Computed values

TiSi₃C₄ (R3m, rhombohedral) / r²SCAN / hole conductivity effective mass (directional harmonic mean): 0.701 m_0
MgHgTe2 (Pmn21) / r²SCAN / calculated Eg (direct): 0.900 eV